Calculated properties

Formula; Case; Method; Remark; Lower bound on log10(r_uptake on W(110) / r_uptake on SiO2) at 150 °C; log10(uptake rate on W(110) / uptake rate on SiO2) at 150 °C, upper limit
pair of bare W(110) and, as its reference, amorphous SiO2 with 4.1 OH/nm²; "initial uptake of trimethylaluminium after the inhibitor acetic acid (100 Pa; a full layer wherever it stays), precursor partial pressure 10 Pa"; transition-state theory on optB88-vdW//r²SCAN+rVV10 (no better than guessing on published processes); "r2SCAN+rVV10 missed its lab check on sticking probabilities; first steps on ideal surfaces, not a film's selectivity; one patch of a glass that a learned potential made; the limits are for a further step that takes 1 s or no time; the slab has a lower form; this approach missed its lab check on selectivity; uptake on SiO2 may be too low; uptake on W(110) is rough"; -26.6; 3.4